Simulation summary

formula & space group & functional & remark & total magnetic moment per atom [μ_B/atom] \\
\hline
tetragonal TiGeSe & #129 & r2SCAN & - & 0.0 \\
monoclinic (NSeS)(NS$_{2}$)$_{7}$(AsF$_{6}$)$_{8}$ & #8 & rev-vdW-DF2 & - & 0.0 \\
orthorhombic Er$_{3}$InSe$_{2}$ & #71 & r2SCAN & 4f moments left out & 0.0 \\
rhombohedral Ni$_{6}$ZnGa$_{8}$ & #148 & r2SCAN & - & 0.0 \\
romarchite (SnO) & - & r2SCAN & - & 0.0 \\
tetragonal CuAl$_{5}$ & #123 & r2SCAN & - & 0.0 \\
orthorhombic BaPd$_{2}$Zn$_{3}$ & #63 & r2SCAN+rVV10 & - & 0.0 \\
rhombohedral BiInTe$_{2}$ & #160 & PBEsol & - & 0.0 \\
β-MnNi & - & r2SCAN & - & 2.4 \\
tetragonal LuSi$_{2}$ & #139 & r2SCAN & the magnetic order is undecided & 0.1 \\
triclinic Li$_{24}$NiNb$_{7}$O$_{28}$ & #1 & r2SCAN & - & 0.0 \\
pyrochlore Nd$_{2}$Ru$_{2}$O$_{7}$ & - & r2SCAN & 4f moments left out; the magnetic order is undecided & 0.0 \\
orthorhombic In$_{2}$AsTe$_{3}$ & #71 & r2SCAN+rVV10 & - & 0.0 \\
Be35MoO36 & P3m1 & r2SCAN0 & - & 0.0 \\
cubic Zr$_{7}$Pd$_{16}$Ga$_{8}$Bi & #225 & r2SCAN & - & 0.0 \\
Zr$_{2}$BS MAX phase & - & r2SCAN+rVV10 & - & 0.0 \\
orthorhombic ordered Rb$_{0.75}$Na$_{0.25}$Pb & #63 & r2SCAN+rVV10 & - & 0.0 \\
monoclinic ZrWAl$_{6}$ & #12 & r2SCAN & - & 0.0 \\
rhombohedral Sb$_{2}$Se$_{2}$S & #166 & r2SCAN+D4 & - & 0.0 \\
Ba4CeO6 & R-3c & r2SCAN+rVV10 & - & 0.0 \\
SrPd2Ga3 & P6/mmm & r2SCAN & - & 0.0 \\
triclinic Mg$_{4}$CdFe$_{3}$P$_{16}$O$_{48}$ & #2 & r2SCAN+U & the magnetic order is undecided & 0.1 \\
orthorhombic Mo$_{3}$B$_{4}$ & #71 & r2SCAN & - & 0.0 \\
hexagonal SrGa$_{2}$As$_{2}$ & #194 & r2SCAN & - & 0.0 \\
orthorhombic SrY$_{15}$Si$_{16}$ & #35 & r2SCAN & - & 0.0 \\
tetragonal Sc$_{3}$Ir$_{4}$Zn & #123 & r2SCAN & - & 0.0 \\
orthorhombic PbRu$_{3}$O$_{8}$ & #71 & r2SCAN & - & 0.2 \\
cubic Ca$_{12}$Be$_{17}$O$_{29}$ & #216 & r2SCAN & - & 0.0 \\
tetragonal Tm$_{5}$Ir$_{4}$Ge$_{10}$ & #127 & r2SCAN & 4f moments left out & 0.0 \\
rhombohedral RbYO$_{2}$ & #166 & r2SCAN+rVV10 & - & 0.0 \\
orthorhombic TiSCl & #59 & r2SCAN+rVV10 & - & 0.3 \\
monoclinic Pd$_{8}$Au$_{2}$Hg & #12 & r2SCAN & the magnetic order is undecided & 0.1 \\